Task: estimate the vdW-DF2 result for Sb(NMe2)3 adsorbed on bare Cu(111) (molecular adsorption, coverage 1.14 nm⁻²).
Answer: min. d(Sb–Cu), adsorbate Sb to surface Cu 2.71 Å